| compound | theory | remark | log₁₀ of the desorption rate coefficient in s⁻¹ at 200 °C | log₁₀ of the desorption rate coefficient in s⁻¹ at 300 °C | log₁₀ of the desorption rate coefficient in s⁻¹ at 400 °C |
|---|---|---|---|---|---|
| SiH₄ adsorbate on NiSi₂(111), Si-terminated | detailed balance with unit sticking on r2SCAN+rVV10//rev-vdW-DF2 | the same calculation in rev-vdW-DF2 missed its lab check on binding energies | 12.0 | 12.2 | 12.3 |
| Ti(CH3)2Cp2 adsorbed on Si-terminated C54-TiSi2(111) | detailed balance with unit sticking on r2SCAN+rVV10//rev-vdW-DF2 | the same calculation in rev-vdW-DF2 missed its lab check on binding energies | 10.4 | 11.6 | 12.3 |
| Al(CH3)Br2 adsorbed on Mo(111) | detailed balance with unit sticking on RPBE//rev-vdW-DF2 | the same calculation in rev-vdW-DF2 missed its lab check on binding energies | -8.8 | -4.2 | -1.0 |
| RuO₂ adsorbed on the Ru(101̄1) surface | detailed balance with unit sticking on rev-vdW-DF2 | this method missed its lab check on binding energies | -47.7 | -36.2 | -28.2 |